crystal & system & theory & remark & result \\
\hline
SiO2 on (110) silicon & Si atom (bonded to 3 Si at 2.36 to 2.41 Å; 2.1 Å from the defect's centre; 3.2 Å into the Si from the interface) at a Si vacancy (charge -2; 4.8 Å into the Si from the interface) in a stack & PBEsol ΔSCF on HSE06 geometries & atoms' shifts narrowly missed their lab check; one small model of the interface; the frozen core made Si's shifts 12% too large in test molecules & Si 2p CLS vs. the same atom with the defect absent -0.90 eV; Si 2p binding-energy shift excluding final-state screening, vs. the same atom with no defect -0.74 eV; Si 2p ΔBE, final-state part (with defect minus without, same atom) -0.16 eV \\
HfO2/SiO2 on Si(001) (model 2) & Si atom (bonded to 2 O at 1.63 to 1.64 Å and 2 Si at 2.34 to 2.37 Å; 0.5 Å into the Si from the Si/SiO2 interface at the channel's lower face) in a stack & r2SCAN ΔSCF on HSE06 geometries & atoms' shifts narrowly missed their lab check; one small model of the interface; the frozen core made Si's shifts 12% too large in test molecules & silicon 2p binding energy minus its average over the interior of the Si layer 1.76 eV \\